Calculated properties

| Crystal | Case | Functional | Remark | Result |
|---|---|---|---|---|
| 1,3-cyclohexadiene dissociation (C6H8* → cyclo-CH<sub>2</sub>CHCHCHCHCH* + H*) on Pt(111) | chd: 1,3-cyclohexadiene | r2SCAN+rVV10//rev-vdW-DF2 | not checked against measurements | reaction energy (each species adsorbed separately) -0.49 eV |
| reaction MoBr* + H* → Mo* + HBr* on Si-terminated hexagonal MoSi2(10-11) | - | r2SCAN+rVV10//rev-vdW-DF2 | this method puts whole depositions too far uphill | reaction energy (each species adsorbed separately) 2.77 eV |
| surface reaction SiCl<sub>2</sub>_ad → SiCl_ad + Cl_ad on Si-terminated Mo<sub>3</sub>Si(110) in the presence of 14.8 coadsorbed F per nm² | A = 1.35 nm² | rev-vdW-DF2 | not checked against measurements; the surface itself rearranges; the layer rearranges into a lower form than its reference; the layer rearranges into a higher form than its reference, and a lower one may exist; the layer has a lower arrangement that the search missed; may include a further rebuilding of the surface | reaction energy (each species adsorbed separately) 0.14 eV |
| α-cristobalite SiO<sub>2</sub>(101) surface with 4.9 single silanol groups/nm² | reaction O-GaMe2* + OH → O-GaMe(CH2)* + H2O (hydrogen abstraction by a radical; following O-H* + GaMe3 → O-GaMe2* + CH4; the grafted Ga is bonded to one O and one OH of the surface), simulation cell of area 1.63 nm² | RPBE//r2SCAN+rVV10 | not checked against measurements | reaction energy (from the separated reactants to the separated products) -0.78 eV; reaction energy (from the separated reactants to the adsorbed products, before desorption) -0.70 eV; desorption energy of the gaseous product -0.08 eV |
| H-covered Ge(001)-2×1 | reaction GeH3(g) + H* → GeH4(g) (abstraction by a radical) at a surface Sn atom next to Ge, surface supercell of 2.56 nm² | HSE06-D3(BJ)//r2SCAN+rVV10 with a ωB97M-V cluster correction | not checked against measurements | reaction energy (from the separated reactants to the separated products) -0.88 eV; reaction energy (from the separated reactants to the adsorbed products, before desorption) -1.08 eV; desorption energy of the gaseous product 0.20 eV |
| the reaction Si3H8* → SiH3SiH2* + SiH3* on Ni-terminated δ-Ni2Si(100) (axes b < a < c) precovered with 2.9 CH2CHCH2 per nm² | 1.05 nm² cell | optB88-vdW//rev-vdW-DF2 | not checked against measurements; the layer rearranges into a higher form than its reference, and a lower one may exist; an adsorbate has partly split; it may split as it lands | reaction energy (each species adsorbed separately) -0.71 eV |
| bond scission of adsorbed IrF<sub>3</sub> that gives IrF<sub>2</sub>* and F* on iridium (100) | - | rev-vdW-DF2 | this method puts whole depositions too far uphill | reaction energy (each species adsorbed separately) -0.53 eV |
| Hf(NH)I<sub>3</sub>(ads) → HfNI<sub>3</sub>(ads) + H(ads) on HfN(100) with mixed Hf/N termination | - | RPBE//rev-vdW-DF2 | this method puts whole depositions too far uphill | reaction energy (each species adsorbed separately) 0.23 eV |
| elementary step CoH(PF<sub>3</sub>)<sub>4</sub>* → CoH(PF<sub>3</sub>)<sub>3</sub>* + PF<sub>3</sub>* on CoSi<sub>2</sub>(110) with mixed Co/Si termination | - | rev-vdW-DF2 | this method puts whole depositions too far uphill | reaction energy (each species adsorbed separately) -2.35 eV |
| Si(110), with one H on each top Si atom | etch step Cl(g) → Cl (on the site's own Si), with the surface's Si-Si parted (the first reaction of Cl• near the Si-Si chain bond of (*Si)(*SiH)2SiCl), 1.25 nm² cell | HSE06-D3(BJ)//r2SCAN+rVV10 with a CCSD(T) cluster correction | not checked against measurements; without the halogen atom's spin-orbit coupling | reaction energy (from the separated reactants to the product) -1.51 eV |
| decomposition of adsorbed Ru(cyclo[CCHCHCHCHCH]) to an adsorbed ruthenium atom and adsorbed cyclo[CCHCHCHCHCH] on the RuAl(110) surface terminated by both aluminum and ruthenium | - | r2SCAN+rVV10//rev-vdW-DF2 | this method puts whole depositions too far uphill; an adsorbate's ring lies on the surface, and has nearly left its metal; the slab's lower magnetic state isn't used | reaction energy (each species adsorbed separately) 1.04 eV |
| amorphous Si2N2O | reaction Si-N + CH3OH → Si-OCH3 + H-N of one molecule with one Si-N bond, lowest found in a search over such bonds | r2SCAN+rVV10 | this method missed its lab check on reaction energies; a learned potential made the glass; the attacked bond doesn't fully break | reaction energy (from the free gas and the empty glass, negative if favourable) -0.87 eV |